{"compound": "MoTe₂", "system": "freestanding sheet", "method": "DFT-LDA", "remark": "without LO-TO splitting", "maximum zone-center phonon frequency (no LO-TO splitting) [cm⁻¹]": 299}
{"compound": "wurtzite CdSe", "space_group": "P6₃mc, No. 186", "method": "DFT (PBEsol)", "computed E_g (direct) [eV]": 0.531, "lab value": "band gap 1.74 eV (hexagonal)"}